First-principles data

As₂In₄Se₃ (No. 1) by r²SCAN+rVV10 => heat of formation -0.5 eV/atom